Relaxed structures from a DFT study of a Si vacancy near the interface of pseudomorphic Si0.5Ge0.5 on Si(001)

They can include metastable forms and reference structures, such as a clean host or a free molecule. Learned potentials proposed many of the starting structures, and made any amorphous part.

A periodic cell (Ge60Si179, charge +1, net moment 1 μB), relaxed in r2SCAN:
239
Lattice="12.174 0 0 0 12.174 0 0 0 33.1968" pbc="T T T"
Ge 7.907 0.612 0.692
Si 11.589 1.834 0.674
Si 3.045 3.043 0.723
Si 6.672 4.285 0.67
Ge 10.341 5.489 0.667
Ge 1.829 6.688 0.711
Si 5.459 7.982 0.685
Ge 9.113 9.178 0.703
Ge 0.625 10.326 0.698
Si 4.264 11.588 0.723
Ge 0.021 0.036 2.111
Si 3.65 1.226 2.107
Ge 7.247 2.47 2.107
Ge 10.993 3.644 2.098
Si 2.41 4.833 2.108
Ge 6.068 6.126 2.051
Ge 9.78 7.332 2.131
Si 1.224 8.512 2.122
Si 4.888 9.778 2.096
Si 8.476 10.977 2.127
Si 1.861 0.627 3.511
Si 5.442 1.804 3.515
Ge 9.124 3.054 3.519
Si 0.623 4.27 3.518
Ge 4.226 5.487 3.498
Ge 7.894 6.741 3.526
Si 11.632 7.892 3.517
Ge 3.053 9.16 3.508
Si 6.678 10.374 3.51
Ge 10.315 11.569 3.507
Si 6.076 0.009 4.9
Ge 1.219 2.438 4.94
Ge 4.857 3.63 4.941
Si 0.019 6.076 4.887
Si 3.643 7.316 4.9
Si 7.28 8.573 4.897
Ge 10.988 9.712 4.906
Si 2.462 11.015 4.902
Ge 9.72 1.223 4.989
Ge 8.492 4.883 4.962
Si 7.846 0.623 6.327
Ge 10.39 5.484 6.345
Ge 1.841 6.667 6.311
Ge 5.47 7.91 6.29
Ge 9.118 9.097 6.321
Ge 0.641 10.426 6.332
Si 4.262 11.603 6.277
Si 11.573 1.822 6.371
Si 3.033 3.061 6.362
Si 6.682 4.226 6.352
Ge 3.652 1.22 7.744
Si 7.259 2.42 7.717
Si 10.988 3.632 7.724
Si 2.46 4.856 7.746
Ge 1.199 8.529 7.734
Ge 4.846 9.782 7.699
Ge 8.544 10.993 7.722
Si 0.003 0.044 7.783
Ge 6.079 6.057 7.752
Si 9.716 7.285 7.756
Si 5.48 1.865 9.144
Ge 9.127 3.017 9.076
Si 4.243 5.445 9.15
Si 7.92 6.695 9.123
Ge 6.696 10.368 9.147
Si 10.377 11.549 9.139
Si 1.816 0.62 9.161
Ge 0.627 4.241 9.155
Ge 11.526 7.904 9.179
Ge 3.031 9.153 9.177
Ge 9.734 1.183 10.548
Si 4.831 3.641 10.536
Ge 8.515 4.87 10.516
Si 2.396 10.995 10.537
Ge 6.102 0.061 10.573
Si 1.263 2.418 10.572
Si 0.034 6.077 10.562
Ge 3.657 7.264 10.58
Ge 7.308 8.497 10.563
Si 10.911 9.752 10.552
Ge 6.668 4.217 11.95
Ge 10.373 5.486 11.945
Ge 0.581 10.357 11.941
Ge 4.21 11.6 11.949
Si 7.932 0.615 12.004
Ge 11.602 1.802 11.966
Si 3.05 3.046 11.961
Si 1.822 6.632 11.97
Si 5.488 7.88 11.968
Si 9.122 9.178 11.956
Ge 1.21 8.473 13.347
Ge 4.879 9.723 13.338
Si 3.643 1.254 13.354
Si 7.331 2.419 13.372
Ge 10.96 3.646 13.409
Si 2.435 4.844 13.372
Ge 6.059 6.071 13.408
Ge 9.689 7.333 13.361
Si 8.554 10.975 13.353
Si 12.153 12.148 13.386
Ge 1.823 0.61 14.746
Ge 5.479 1.825 14.77
Si 9.099 3.053 14.774
Si 0.636 4.262 14.768
Si 4.22 5.446 14.797
Si 7.907 6.654 14.789
Ge 11.535 7.925 14.813
Ge 3.059 9.071 14.796
Ge 6.729 10.371 14.764
Si 10.353 11.547 14.755
Ge 9.72 1.208 16.156
Ge 1.217 2.451 16.205
Si 4.865 3.659 16.177
Si 8.513 4.851 16.166
Ge 12.17 6.04 16.213
Si 3.655 7.246 16.199
Ge 7.313 8.486 16.183
Si 10.941 9.773 16.184
Ge 2.432 10.946 16.205
Si 6.083 12.172 16.187
Si 6.691 4.258 17.538
Si 7.887 0.589 17.564
Si 11.541 1.817 17.587
Si 3.083 3.047 17.582
Si 10.301 5.414 17.59
Si 1.845 6.683 17.579
Si 5.463 7.889 17.57
Si 9.155 9.121 17.562
Si 0.571 10.346 17.581
Si 4.291 11.566 17.576
Si 12.152 0.002 18.944
Si 3.663 1.202 18.94
Si 7.296 2.428 18.914
Si 2.432 4.856 18.938
Si 6.084 6.068 18.921
Si 9.746 7.283 18.913
Si 1.219 8.515 18.915
Si 4.869 9.735 18.927
Si 8.525 10.94 18.913
Si 10.905 3.59 18.988
Si 1.82 0.609 20.287
Si 5.504 1.834 20.315
Si 0.586 4.241 20.286
Si 4.256 5.473 20.289
Si 7.916 6.676 20.27
Si 11.579 7.881 20.27
Si 3.046 9.135 20.282
Si 6.726 10.336 20.297
Si 10.318 11.549 20.318
Si 9.065 2.942 20.387
Si 1.17 2.418 21.643
Si 8.505 4.852 21.648
Si 0 6.073 21.644
Si 3.654 7.307 21.64
Si 7.319 8.5 21.638
Si 10.986 9.712 21.617
Si 2.456 10.967 21.633
Si 6.109 12.163 21.634
Si 4.846 3.655 21.656
Si 9.597 1.061 21.797
Si 11.497 1.804 23.018
Si 3.005 3.045 23.003
Si 6.675 4.273 23.009
Si 10.335 5.487 22.994
Si 1.824 6.702 22.997
Si 5.48 7.927 22.993
Si 9.146 9.159 22.975
Si 0.622 10.36 22.997
Si 4.295 11.594 23.014
Si 8.558 11.103 24.16
Si 7.286 2.454 24.342
Si 4.881 9.757 24.349
Si 0.017 0.011 24.364
Si 3.651 1.24 24.36
Si 10.942 3.663 24.359
Si 2.426 4.881 24.359
Si 6.076 6.108 24.363
Si 9.741 7.324 24.356
Si 1.225 8.535 24.352
Si 6.743 10.452 25.607
Si 1.834 0.629 25.722
Si 5.481 1.851 25.706
Si 9.113 3.053 25.699
Si 0.598 4.279 25.714
Si 4.253 5.494 25.716
Si 7.912 6.723 25.705
Si 11.566 7.937 25.709
Si 3.05 9.151 25.71
Si 10.323 11.612 25.664
Si 7.325 8.592 27.012
Si 10.933 9.771 27.044
Si 6.095 0.025 27.05
Si 9.732 1.239 27.066
Si 1.215 2.458 27.075
Si 4.869 3.675 27.074
Si 8.512 4.889 27.067
Si 12.169 6.109 27.074
Si 3.649 7.326 27.067
Si 2.439 10.976 27.069
Si 7.907 0.632 28.427
Si 11.563 1.847 28.429
Si 3.042 3.067 28.434
Si 6.694 4.279 28.433
Si 10.342 5.497 28.429
Si 1.823 6.723 28.432
Si 5.49 7.959 28.388
Si 9.122 9.165 28.42
Si 0.597 10.383 28.41
Si 4.269 11.585 28.419
Si 0.006 0.024 29.79
Si 3.654 1.236 29.784
Si 7.298 2.451 29.798
Si 10.956 3.671 29.792
Si 2.437 4.898 29.792
Si 6.087 6.124 29.767
Si 9.723 7.328 29.782
Si 1.205 8.557 29.779
Si 4.87 9.757 29.774
Si 8.515 10.985 29.793
Si 0.617 4.274 31.15
Si 4.265 5.512 31.15
Si 7.897 6.719 31.147
Si 11.554 7.939 31.135
Si 3.043 9.156 31.139
Si 6.684 10.368 31.146
Si 10.352 11.592 31.143
Si 1.838 0.623 31.158
Si 5.466 1.848 31.159
Si 9.13 3.056 31.152
Si 6.055 0.01 32.51
Si 9.764 1.239 32.516
Si 1.235 2.452 32.523
Si 4.848 3.674 32.524
Si 8.484 4.876 32.497
Si 0 6.111 32.48
Si 3.662 7.34 32.51
Si 7.276 8.543 32.508
Si 10.951 9.764 32.494
Si 2.47 10.975 32.52

A periodic cell (Ge60Si179, charge +2), relaxed in HSE06:
239
Lattice="12.174 0 0 0 12.174 0 0 0 33.1968" pbc="T T T"
Ge 7.908 0.599 0.696
Si 11.595 1.817 0.673
Si 3.046 3.025 0.727
Si 6.672 4.269 0.671
Ge 10.343 5.473 0.669
Ge 1.831 6.667 0.712
Si 5.459 7.971 0.686
Ge 9.114 9.164 0.707
Ge 0.627 10.313 0.703
Si 4.266 11.575 0.728
Ge 0.025 0.024 2.115
Si 3.652 1.211 2.109
Ge 7.247 2.458 2.111
Ge 10.999 3.628 2.098
Si 2.412 4.816 2.11
Ge 6.069 6.113 2.05
Ge 9.785 7.319 2.134
Si 1.227 8.496 2.123
Si 4.89 9.766 2.097
Si 8.477 10.964 2.13
Si 1.865 0.619 3.514
Si 5.441 1.792 3.518
Ge 9.128 3.044 3.522
Si 0.627 4.259 3.52
Ge 4.227 5.476 3.5
Ge 7.894 6.732 3.527
Si 11.638 7.88 3.519
Ge 3.055 9.151 3.509
Si 6.678 10.366 3.511
Ge 10.316 11.558 3.511
Si 6.078 0 4.899
Ge 1.223 2.43 4.945
Ge 4.859 3.619 4.944
Si 0.024 6.066 4.887
Si 3.645 7.307 4.901
Si 7.282 8.567 4.896
Ge 10.994 9.702 4.907
Si 2.466 11.009 4.903
Ge 9.722 1.214 4.995
Ge 8.495 4.875 4.965
Si 7.844 0.618 6.328
Ge 10.394 5.479 6.347
Ge 1.843 6.662 6.314
Ge 5.472 7.904 6.29
Ge 9.12 9.091 6.322
Ge 0.645 10.425 6.335
Si 4.265 11.6 6.275
Si 11.575 1.817 6.377
Si 3.035 3.057 6.367
Si 6.684 4.219 6.354
Ge 3.655 1.216 7.745
Si 7.258 2.415 7.717
Si 10.991 3.627 7.726
Si 2.463 4.851 7.749
Ge 1.202 8.527 7.737
Ge 4.85 9.781 7.699
Ge 8.549 10.991 7.722
Si 0.007 0.043 7.787
Ge 6.081 6.052 7.753
Si 9.718 7.28 7.758
Si 5.482 1.868 9.146
Ge 9.127 3.015 9.075
Si 7.922 6.694 9.123
Ge 6.699 10.371 9.15
Si 10.381 11.55 9.141
Si 1.818 0.623 9.162
Ge 0.629 4.239 9.159
Si 4.245 5.442 9.152
Ge 11.525 7.904 9.182
Ge 3.035 9.155 9.181
Si 4.831 3.641 10.537
Ge 8.515 4.87 10.517
Si 2.401 11.002 10.538
Ge 6.109 0.066 10.576
Ge 9.736 1.184 10.55
Si 1.267 2.417 10.575
Si 0.037 6.078 10.563
Ge 3.66 7.263 10.581
Ge 7.313 8.498 10.564
Si 10.913 9.755 10.553
Ge 10.373 5.491 11.945
Ge 0.584 10.365 11.937
Si 7.936 0.622 12.011
Ge 11.603 1.806 11.97
Si 3.052 3.05 11.961
Ge 6.665 4.222 11.954
Si 1.823 6.634 11.969
Si 5.492 7.882 11.969
Si 9.123 9.186 11.958
Ge 4.215 11.609 11.952
Ge 1.216 8.481 13.34
Ge 4.886 9.728 13.336
Si 3.648 1.265 13.357
Si 7.334 2.426 13.379
Ge 10.962 3.655 13.413
Si 2.436 4.848 13.368
Ge 6.055 6.076 13.416
Ge 9.689 7.341 13.363
Si 8.561 10.983 13.356
Si 12.157 12.153 13.387
Ge 1.827 0.617 14.743
Ge 5.484 1.838 14.78
Si 9.1 3.066 14.78
Si 0.641 4.273 14.767
Si 4.21 5.452 14.802
Si 7.907 6.662 14.792
Ge 11.538 7.944 14.805
Ge 3.065 9.073 14.792
Ge 6.733 10.381 14.766
Si 10.356 11.556 14.757
Si 6.083 0.005 16.195
Ge 9.725 1.219 16.157
Ge 1.228 2.464 16.2
Si 4.867 3.676 16.189
Si 8.514 4.865 16.173
Ge 0.007 6.065 16.203
Si 3.647 7.249 16.204
Ge 7.312 8.495 16.189
Si 10.942 9.786 16.188
Ge 2.442 10.949 16.198
Si 6.697 4.275 17.549
Si 7.89 0.601 17.561
Si 11.554 1.834 17.576
Si 3.087 3.055 17.585
Si 10.315 5.45 17.572
Si 1.838 6.697 17.596
Si 5.454 7.89 17.566
Si 9.152 9.142 17.566
Si 0.58 10.354 17.569
Si 4.288 11.57 17.574
Si 0 0.011 18.922
Si 3.672 1.211 18.939
Si 7.299 2.435 18.915
Si 10.942 3.64 18.948
Si 2.445 4.868 18.942
Si 6.087 6.089 18.938
Si 9.744 7.307 18.92
Si 1.201 8.536 18.934
Si 4.859 9.726 18.915
Si 8.515 10.957 18.92
Si 1.827 0.616 20.279
Si 5.5 1.831 20.302
Si 9.104 3.035 20.301
Si 0.604 4.264 20.285
Si 4.269 5.472 20.298
Si 7.929 6.701 20.289
Si 11.55 7.904 20.298
Si 3.037 9.135 20.282
Si 6.691 10.334 20.267
Si 10.342 11.573 20.269
Si 1.218 2.441 21.638
Si 3.647 7.303 21.637
Si 2.43 10.962 21.632
Si 9.751 1.19 21.668
Si 4.871 3.643 21.659
Si 8.519 4.872 21.655
Si 0.003 6.093 21.652
Si 7.284 8.541 21.661
Si 10.949 9.776 21.656
Si 6.089 12.131 21.657
Si 7.904 0.614 22.997
Si 11.565 1.854 23.001
Si 3.036 3.046 23.005
Si 6.7 4.242 23.001
Si 10.344 5.5 22.995
Si 1.831 6.697 23.005
Si 5.473 7.887 23.001
Si 9.132 9.111 22.988
Si 0.615 10.352 23
Si 4.246 11.568 23
Si 12.138 0.003 24.334
Si 4.898 9.741 24.327
Si 3.628 1.214 24.355
Si 7.305 2.406 24.395
Si 10.95 3.675 24.369
Si 2.434 4.872 24.363
Si 6.091 6.068 24.371
Si 9.74 7.332 24.394
Si 1.236 8.531 24.354
Si 1.8 0.611 25.725
Si 5.45 1.831 25.721
Si 9.131 3.055 25.726
Si 0.608 4.272 25.722
Si 4.259 5.474 25.722
Si 7.915 6.683 25.725
Si 11.591 7.916 25.726
Si 3.065 9.137 25.723
Si 6.686 10.343 25.724
Si 10.351 11.577 25.733
Si 6.114 0.018 27.056
Si 9.703 1.217 27.071
Si 1.209 2.442 27.074
Si 4.865 3.656 27.086
Si 8.522 4.868 27.095
Si 0.005 6.089 27.089
Si 3.658 7.306 27.07
Si 7.344 8.527 27.061
Si 10.927 9.73 27.064
Si 2.435 10.962 27.062
Si 11.571 1.814 28.43
Si 3.04 3.046 28.438
Si 6.693 4.257 28.445
Si 10.351 5.479 28.444
Si 1.831 6.704 28.441
Si 5.475 7.927 28.419
Si 0.607 10.368 28.422
Si 4.265 11.554 28.42
Si 7.905 0.612 28.457
Si 9.131 9.134 28.459
Si 0.007 0.002 29.796
Si 3.661 1.219 29.783
Si 7.295 2.436 29.814
Si 10.951 3.644 29.793
Si 2.44 4.876 29.797
Si 6.09 6.094 29.786
Si 9.733 7.298 29.806
Si 1.209 8.534 29.784
Si 4.874 9.74 29.782
Si 8.518 10.963 29.81
Si 0.62 4.247 31.146
Si 11.562 7.92 31.145
Si 3.043 9.141 31.146
Si 1.846 0.601 31.159
Si 5.464 1.829 31.168
Si 9.132 3.036 31.159
Si 4.263 5.49 31.159
Si 7.898 6.699 31.16
Si 6.683 10.352 31.157
Si 10.356 11.573 31.153
Si 9.769 1.222 32.52
Si 1.242 2.433 32.523
Si 4.846 3.655 32.53
Si 8.485 4.856 32.502
Si 0.004 6.087 32.478
Si 3.665 7.323 32.512
Si 7.276 8.525 32.513
Si 10.956 9.746 32.499
Si 2.474 10.959 32.525
Si 6.054 12.167 32.516

A periodic cell (Ge60Si179, charge +1, net moment 1 μB), relaxed in HSE06:
239
Lattice="12.174 0 0 0 12.174 0 0 0 33.1968" pbc="T T T"
Ge 7.91 0.612 0.687
Si 11.597 1.832 0.665
Si 3.051 3.047 0.712
Si 6.673 4.285 0.661
Ge 10.341 5.489 0.661
Ge 1.833 6.685 0.699
Si 5.463 7.986 0.678
Ge 9.116 9.178 0.699
Ge 0.633 10.325 0.691
Si 4.271 11.589 0.718
Ge 6.07 6.127 2.044
Ge 0.028 0.035 2.105
Si 3.655 1.228 2.097
Ge 7.247 2.47 2.102
Ge 10.996 3.641 2.091
Si 2.41 4.83 2.1
Ge 9.784 7.331 2.129
Si 1.229 8.508 2.116
Si 4.893 9.779 2.09
Si 8.478 10.976 2.124
Si 1.868 0.629 3.505
Si 5.442 1.801 3.511
Ge 9.127 3.052 3.517
Si 0.627 4.268 3.513
Ge 4.226 5.485 3.493
Ge 7.894 6.74 3.524
Si 11.639 7.888 3.514
Ge 3.057 9.16 3.503
Si 6.68 10.374 3.507
Ge 10.319 11.566 3.505
Si 6.076 0.007 4.895
Ge 1.221 2.436 4.939
Ge 4.857 3.626 4.939
Si 0.023 6.072 4.883
Si 3.644 7.313 4.897
Si 7.281 8.574 4.894
Ge 10.993 9.708 4.904
Si 2.466 11.017 4.898
Ge 9.721 1.22 4.99
Ge 8.493 4.881 4.963
Si 7.843 0.621 6.326
Ge 10.394 5.481 6.346
Ge 1.843 6.663 6.311
Ge 5.471 7.907 6.29
Ge 9.12 9.093 6.321
Ge 0.646 10.427 6.332
Si 4.264 11.602 6.274
Si 11.575 1.819 6.374
Si 3.034 3.059 6.365
Si 6.682 4.221 6.353
Ge 3.652 1.216 7.746
Si 7.256 2.415 7.717
Si 10.99 3.627 7.725
Si 2.46 4.851 7.749
Ge 1.199 8.527 7.737
Ge 4.847 9.781 7.7
Ge 8.546 10.991 7.723
Si 0.004 0.043 7.787
Ge 6.078 6.052 7.755
Si 9.716 7.28 7.759
Si 5.48 1.863 9.148
Ge 9.126 3.011 9.077
Si 7.92 6.69 9.126
Si 10.379 11.545 9.142
Si 1.816 0.617 9.166
Ge 0.628 4.234 9.161
Si 4.242 5.438 9.155
Ge 11.524 7.9 9.185
Ge 3.032 9.15 9.184
Ge 6.697 10.367 9.152
Si 4.828 3.635 10.541
Ge 8.513 4.864 10.52
Si 2.394 10.994 10.543
Ge 6.103 0.06 10.581
Ge 9.734 1.177 10.554
Si 1.264 2.41 10.579
Si 0.034 6.071 10.569
Ge 3.656 7.257 10.588
Ge 7.308 8.492 10.569
Si 10.909 9.749 10.558
Ge 0.579 10.351 11.947
Si 7.933 0.61 12.014
Ge 11.601 1.794 11.976
Si 3.05 3.04 11.967
Ge 6.664 4.211 11.958
Ge 10.371 5.48 11.953
Si 1.82 6.623 11.978
Si 5.488 7.873 11.977
Si 9.12 9.175 11.965
Ge 4.209 11.597 11.957
Ge 4.878 9.717 13.347
Si 3.642 1.25 13.364
Si 7.33 2.412 13.383
Ge 10.958 3.64 13.421
Si 2.432 4.834 13.378
Ge 6.055 6.063 13.421
Ge 9.685 7.328 13.373
Ge 1.208 8.466 13.355
Si 8.555 10.97 13.363
Si 12.152 12.14 13.397
Ge 1.822 0.602 14.757
Ge 5.48 1.818 14.785
Si 9.095 3.048 14.787
Si 0.638 4.253 14.778
Si 4.213 5.433 14.808
Si 7.904 6.645 14.804
Ge 11.531 7.921 14.825
Ge 3.057 9.061 14.806
Ge 6.729 10.365 14.776
Si 10.35 11.54 14.766
Ge 9.715 1.2 16.169
Ge 1.219 2.446 16.218
Si 4.866 3.652 16.194
Si 8.509 4.841 16.183
Ge 12.169 6.033 16.223
Si 3.651 7.231 16.208
Ge 7.31 8.478 16.2
Si 10.933 9.769 16.201
Ge 2.432 10.936 16.218
Si 6.079 12.162 16.206
Si 7.883 0.578 17.58
Si 11.54 1.812 17.592
Si 3.087 3.032 17.596
Si 6.692 4.244 17.559
Si 10.302 5.408 17.6
Si 1.843 6.673 17.592
Si 5.452 7.872 17.579
Si 9.147 9.12 17.584
Si 0.565 10.339 17.589
Si 4.286 11.551 17.589
Si 7.293 2.409 18.938
Si 2.442 4.847 18.948
Si 6.087 6.06 18.936
Si 9.741 7.276 18.927
Si 1.207 8.506 18.925
Si 4.867 9.712 18.933
Si 8.508 10.934 18.942
Si 12.143 12.168 18.948
Si 3.673 1.193 18.957
Si 10.91 3.589 18.992
Si 1.812 0.602 20.279
Si 5.499 1.801 20.331
Si 0.597 4.239 20.286
Si 4.266 5.46 20.302
Si 7.919 6.67 20.29
Si 11.565 7.877 20.285
Si 3.033 9.119 20.282
Si 6.692 10.316 20.303
Si 10.319 11.545 20.318
Si 9.082 2.946 20.377
Si 1.196 2.419 21.643
Si 0.006 6.067 21.648
Si 3.657 7.299 21.643
Si 10.947 9.711 21.639
Si 2.41 10.947 21.625
Si 4.863 3.633 21.663
Si 8.514 4.84 21.658
Si 7.316 8.503 21.66
Si 6.094 12.121 21.699
Si 9.649 1.078 21.8
Si 11.534 1.819 23.004
Si 3.02 3.039 23.004
Si 6.691 4.236 23.012
Si 10.352 5.461 22.994
Si 1.833 6.69 22.998
Si 5.487 7.906 23
Si 9.149 9.102 23.003
Si 0.602 10.322 22.986
Si 4.22 11.561 22.984
Si 7.826 0.385 23.276
Si 4.926 9.776 24.323
Si 0.003 12.167 24.318
Si 3.638 1.219 24.352
Si 7.281 2.398 24.39
Si 10.953 3.648 24.367
Si 2.437 4.873 24.361
Si 6.098 6.081 24.363
Si 9.763 7.296 24.352
Si 1.257 8.529 24.351
Si 6.845 10.582 25.476
Si 1.819 0.622 25.73
Si 5.436 1.875 25.739
Si 9.11 3.079 25.713
Si 0.605 4.277 25.715
Si 4.26 5.501 25.714
Si 7.926 6.734 25.702
Si 11.597 7.913 25.701
Si 3.092 9.161 25.703
Si 10.495 11.635 25.837
Si 7.365 8.674 26.919
Si 6.104 0.036 27.023
Si 9.697 1.264 27.086
Si 1.213 2.457 27.071
Si 4.853 3.695 27.089
Si 8.517 4.908 27.079
Si 0.013 6.102 27.08
Si 3.67 7.338 27.059
Si 10.952 9.714 27.074
Si 2.45 10.971 27.058
Si 5.528 7.999 28.337
Si 7.887 0.632 28.442
Si 11.58 1.839 28.436
Si 3.038 3.07 28.44
Si 6.695 4.289 28.434
Si 10.351 5.501 28.431
Si 1.843 6.724 28.428
Si 9.113 9.161 28.422
Si 0.63 10.383 28.423
Si 4.282 11.581 28.405
Si 6.102 6.153 29.739
Si 0.012 0.018 29.791
Si 3.664 1.235 29.772
Si 7.295 2.462 29.801
Si 10.953 3.672 29.791
Si 2.441 4.902 29.793
Si 9.724 7.326 29.78
Si 1.217 8.545 29.782
Si 4.884 9.758 29.757
Si 8.521 10.986 29.792
Si 0.622 4.272 31.144
Si 4.279 5.527 31.129
Si 7.899 6.721 31.143
Si 11.556 7.942 31.128
Si 3.059 9.157 31.13
Si 6.687 10.37 31.14
Si 10.356 11.59 31.142
Si 1.851 0.621 31.152
Si 5.466 1.85 31.157
Si 9.131 3.055 31.151
Si 6.058 0.011 32.503
Si 9.77 1.239 32.51
Si 1.243 2.451 32.514
Si 4.852 3.684 32.509
Si 8.483 4.877 32.489
Si 12.172 6.11 32.469
Si 3.671 7.341 32.501
Si 7.279 8.544 32.502
Si 10.956 9.763 32.489
Si 2.481 10.973 32.512
